Calculated properties

Task: estimate the LDA result for the (0001) surface of β-Si3N4 (P63/m) (7.3 Å film).
Answer: electron affinity 4.19 eV
When Si3N4 (amorphous) is measured, the electron affinity is 2.1 eV.

Task: estimate the PBE+D3(BJ) result for a two-dimensional (2D) nanosheet of 4H-CdI2 (3L).
Answer: electron affinity 3.98 eV